Computed values

bare monoclinic HfO2(-111), surface Hf atom (bonded to 5 O, and to F of the adsorbate; 1.4 Å below the adsorbate-free surface's top heavy atom) beside reacted XeF2 (split into Xe (on Hf) and 2 × F (on Hf)), coverage 0.76 per nm² by r2SCAN ΔSCF on r2SCAN+rVV10 geometries (remark: its lab check passed, but had no case like this; its calibration, in a metal, may not carry over; other products may be lower; less sure for a transition metal in a compound) → BE(Hf 4f7/2) relative to E_vac of the surface prior to adsorption (single-line experimental calibration) 21.66 eV
α-cristobalite SiO2(101) surface with 4.9 single silanol groups per nm², Hf atom (bonded to 4 O, and to O of the surface) of intact adsorbed Hf(OEt)4, adsorption density 0.61 nm⁻² by PBEsol ΔSCF on r2SCAN+rVV10 geometries (remark: its lab check passed, but had no case like this; its calibration, in a metal, may not carry over; at best metastable, as a reacted form is lower; less sure for a transition metal in a compound) → BE(Hf 4f7/2) relative to E_vac of the surface prior to adsorption (single-line experimental calibration) 21.18 eV